DFT results

With HSE06 on r2SCAN geometries, we obtain for Be-substituted 4H-SiC (P63mc, 2.78% of C atoms replaced, dopant density 1.3×10²¹ cm⁻³) (uncharged dopants in a regular array, each on a quasi-cubic site next to 4 silicon atoms, r2SCAN lattice as before doping, 3m symmetry at the dopant, SOC ignored) (remark: not checked against measurements; another form is close in energy, and other methods may prefer it; the valence band edge is ill-defined) a calculated mean energy of the minority-spin Be p level in the gap relative to the VBM of 1.39 eV, a calculated minority-spin Be p in-gap band minimum relative to the VBM of 1.35 eV, a calculated top of the minority-spin Be p impurity band in the band gap, measured from the valence band maximum of 1.41 eV, an occupation of the minority-spin Be p level in the band gap of 25 % and an on-site Be contribution to the minority-channel Be p state in the forbidden gap of 28 %.